Simulation summary

crystal; space group; method; largest atomic spin magnetic moment [Bohr magnetons]
GaGdO3; Pm-3m, No. 221; TPSSh; 6.744
FeCaSrBaO6; P4/nmm, No. 129; DFT-HSE06; 2.627